## amorphous InGaZnO4 of low density (5.24 g/cm³), In atom (bonded to 6 O at 2.13 to 2.35 Å), defect-free, quenched sample 7
LAK on r2SCAN geometries results
remark: such values missed their lab check, which had only other elements; a learned potential made the glass
¹¹⁵In NMR quadrupolar coupling parameter C_Q: -161 MHz